Simulation summary

rhombohedral Hf5 N6 Ti1 (#155), neutral interstitial B (B$_\text{i}$), 48-atom cell, from the pure elements by HSE06 (remark: doubtful: it includes the strain energy of another functional's geometry) => formation energy E$_f$ 4.34 eV
cubic Cl6 Fr2 In1 Li1 (#225) by r2SCAN => calculated maximum bandgap in the neighbourhood of the Fermi energy 3.475 eV, calculated E$_{LUMO}$ − E$_{HOMO}$ 3.475 eV